## orthorhombic Ni6SnSb [Pmm2, no. 25]
RPA on RPBE's orbitals, for r2SCAN's lowest face results
RPA surface energy: 1.43 J/m2